Simulation summary

We ran SevenNet-l3i5 (machine-learned potential) on the Co-Pd-Ni compound Co4Pd3Ni in Immm, orthorhombic and found that its bulk elastic modulus is 189 GPa.